Ta2NbC2Si (space group I4mm, No. 107) / PBE / volume per atom: 14.2 Å³/atom